Simulation summary

According to HSE12s, Ga₄NbTiV₄ (space group P4/m, #83) has a density of states within about 0.4 eV of the Fermi level of 0.554 states/eV per atom and an energy of mixing from V2NbGa2 and V2TiGa2 in the P4/mbm structure of -5.760 meV/atom. According to PBEsol, Y3GaN (space group Pm-3m) has a density of states within about 0.4 eV of the Fermi level of 0.379 states/eV per atom.